DFT results

Within r2SCAN meta-GGA, a P_{Al}^0 center in In2AlP3 (C222_1, #20) (24-atom cell, from the pure elements) is found to have a defect formation energy of 3.5 eV.